Simulation summary

| Compound | Space group | Case | Theory | Remark | Result |
|---|---|---|---|---|---|
| Ta5Mn4Ni | P4/mmm | +2% biaxial strain in the (001) plane | PBEsol+DMFT | - | long-time d-shell moment in the paramagnet (maximum over sites) 0.199 Bohr magnetons; highest instantaneous on-site magnetic moment of the d electrons 1.772 Bohr magnetons; mass enhancement factor 1.255 |
| distrontium copper trioxide | #71 | +3% biaxial strain in the (100) plane, other dimensions held | PBEsol+DMFT | - | long-time d-shell moment in the paramagnet (maximum over sites) 0.123 Bohr magnetons; highest instantaneous on-site magnetic moment of the d electrons 0.742 Bohr magnetons; mass enhancement factor 1.494 |
| TiBi | P213 | - | PBEsol+DMFT | - | long-time d-shell moment in the paramagnet (maximum over sites) 0.160 Bohr magnetons; highest instantaneous on-site magnetic moment of the d electrons 1.703 Bohr magnetons; mass enhancement factor 1.238 |
| HfTiMn2Cu8Ga4 | #139 | - | PBEsol+DMFT | - | long-time d-shell moment in the paramagnet (maximum over sites) 3.570 Bohr magnetons; highest instantaneous on-site magnetic moment of the d electrons 3.701 Bohr magnetons |
| Sr2Ni4GeP3 | #38 | - | PBEsol+DMFT | - | long-time d-shell moment in the paramagnet (maximum over sites) 0.051 Bohr magnetons; highest instantaneous on-site magnetic moment of the d electrons 0.983 Bohr magnetons; mass enhancement factor 1.188 |
| CsCuBr3 | P63/mmc | - | PBEsol+DMFT | - | long-time d-shell moment in the paramagnet (maximum over sites) 0.033 Bohr magnetons; highest instantaneous on-site magnetic moment of the d electrons 0.303 Bohr magnetons; mass enhancement factor 1.003 |
| RhFeBi2O8 | #65 | - | PBEsol+DMFT | - | long-time d-shell moment in the paramagnet (maximum over sites) 4.613 Bohr magnetons; highest instantaneous on-site magnetic moment of the d electrons 4.657 Bohr magnetons |
| Fe3Pt2Ni | #12 | at 9 GPa | PBEsol+DMFT | - | long-time d-shell moment in the paramagnet (maximum over sites) 2.284 Bohr magnetons; highest instantaneous on-site magnetic moment of the d electrons 2.629 Bohr magnetons |
| Ir5CoAl4 | #123 | at 20 GPa | PBEsol+DMFT | - | long-time d-shell moment in the paramagnet (maximum over sites) 1.651 Bohr magnetons; highest instantaneous on-site magnetic moment of the d electrons 1.923 Bohr magnetons |
| HfNi4Au | F-43m | - | PBEsol+DMFT | - | long-time d-shell moment in the paramagnet (maximum over sites) 0.105 Bohr magnetons; highest instantaneous on-site magnetic moment of the d electrons 1.014 Bohr magnetons; mass enhancement factor 1.555 |
| TiIrO3 | R-3m | - | PBEsol+DMFT | - | long-time d-shell moment in the paramagnet (maximum over sites) 1.018 Bohr magnetons; highest instantaneous on-site magnetic moment of the d electrons 1.550 Bohr magnetons; mass enhancement factor 2.572 |
| TiMnIrSn | #216 | - | PBEsol+DMFT | - | long-time d-shell moment in the paramagnet (maximum over sites) 0.257 Bohr magnetons; highest instantaneous on-site magnetic moment of the d electrons 1.882 Bohr magnetons; mass enhancement factor 1.441 |
| Ti5Nb4Al | P4/mmm | on the lattice of Ti5W4Al | PBEsol+DMFT | - | long-time d-shell moment in the paramagnet (maximum over sites) 0.267 Bohr magnetons; highest instantaneous on-site magnetic moment of the d electrons 1.775 Bohr magnetons; mass enhancement factor 1.170 |
| CrRuFe2 | #123 | +0.8% uniaxial strain along [110] | PBEsol+DMFT | - | long-time d-shell moment in the paramagnet (maximum over sites) 0.693 Bohr magnetons; highest instantaneous on-site magnetic moment of the d electrons 2.066 Bohr magnetons; mass enhancement factor 1.764 |
| Ti2MoRh | #225 | - | PBEsol+DMFT | - | long-time d-shell moment in the paramagnet (maximum over sites) 0.148 Bohr magnetons; highest instantaneous on-site magnetic moment of the d electrons 1.720 Bohr magnetons; mass enhancement factor 1.129 |
| CrHfTaC3 | #44 | - | PBEsol+DMFT | - | long-time d-shell moment in the paramagnet (maximum over sites) 2.001 Bohr magnetons; highest instantaneous on-site magnetic moment of the d electrons 2.596 Bohr magnetons |
| Rh7Ni2 | #162 | - | PBEsol+DMFT | - | long-time d-shell moment in the paramagnet (maximum over sites) 0.245 Bohr magnetons; highest instantaneous on-site magnetic moment of the d electrons 1.312 Bohr magnetons; mass enhancement factor 1.415 |
| HfPd8 | #139 | +1% uniaxial strain along [001] | PBEsol+DMFT | - | long-time d-shell moment in the paramagnet (maximum over sites) 0.044 Bohr magnetons; highest instantaneous on-site magnetic moment of the d electrons 0.702 Bohr magnetons; mass enhancement factor 1.079 |
| HfTiW2Si4 | #47 | - | PBEsol+DMFT | - | long-time d-shell moment in the paramagnet (maximum over sites) 0.000 Bohr magnetons; highest instantaneous on-site magnetic moment of the d electrons 1.589 Bohr magnetons; mass enhancement factor 1.021 |
| CrNiCo4Al2 | R-3m | - | PBEsol+DMFT | - | long-time d-shell moment in the paramagnet (maximum over sites) 1.736 Bohr magnetons; highest instantaneous on-site magnetic moment of the d electrons 2.539 Bohr magnetons; mass enhancement factor 2.451 |
| MnPd | #123 | +3% biaxial strain in the (001) plane | PBEsol+DMFT | not the ground state | long-time d-shell moment in the paramagnet (maximum over sites) 3.936 Bohr magnetons; highest instantaneous on-site magnetic moment of the d electrons 4.019 Bohr magnetons |
| WCoPt2 | #123 | - | PBEsol+DMFT | not the ground state | long-time d-shell moment in the paramagnet (maximum over sites) 0.361 Bohr magnetons; highest instantaneous on-site magnetic moment of the d electrons 1.514 Bohr magnetons; mass enhancement factor 1.183 |
| AlNiO3 | #161 | on the lattice of TiNiO3 | PBEsol+DMFT | - | long-time d-shell moment in the paramagnet (maximum over sites) 0.887 Bohr magnetons; highest instantaneous on-site magnetic moment of the d electrons 1.485 Bohr magnetons; mass enhancement factor 3.048 |
| Ta3MoN2 | #156 | -1.5% biaxial strain in the (0001) plane | PBEsol+DMFT | - | long-time d-shell moment in the paramagnet (maximum over sites) 0.158 Bohr magnetons; highest instantaneous on-site magnetic moment of the d electrons 1.777 Bohr magnetons; mass enhancement factor 1.067 |